Simulation summary

- TiMnRhGe [F-43m]: DFT (r2SCAN) mass-specific isochoric heat capacity at 298 K 0.325 J/(g K)
- Fe2S3O12 [R-3]: r2SCAN+U mass-specific isochoric heat capacity at 298 K 0.675 J/(g K)
- NaBa4CuO4(CO3)2 [I-42m]: DFT (r2SCAN) mass-specific isochoric heat capacity at 298 K 0.406 J/(g K)
- MoMn2CaBa4O12 [R3m]: r2SCAN+U mass-specific isochoric heat capacity at 298 K 0.403 J/(g K)
- NaCuSO4F [C2/c]: DFT (r2SCAN) mass-specific isochoric heat capacity at 298 K 0.703 J/(g K)
- Cu2Ag2O3 [I4_1/amd]: DFT (r2SCAN) mass-specific isochoric heat capacity at 298 K 0.369 J/(g K)
- Cu3K3P2 [R-3m]: DFT (r2SCAN) mass-specific isochoric heat capacity at 298 K 0.508 J/(g K)
- SnGa2O4 [Ama2]: DFT (r2SCAN) mass-specific isochoric heat capacity at 298 K 0.418 J/(g K)
- BiNi2FeO6 [R3]: r2SCAN+U mass-specific isochoric heat capacity at 298 K 0.410 J/(g K)
- RePbO4Cl [Pmn2_1]: DFT (r2SCAN) mass-specific isochoric heat capacity at 298 K 0.281 J/(g K)
- NbSb3O8 [Pc]: DFT (r2SCAN) mass-specific isochoric heat capacity at 298 K 0.392 J/(g K)
- Cd4MgSe5 [I-4]: r2SCAN+rVV10 mass-specific isochoric heat capacity at 298 K 0.274 J/(g K)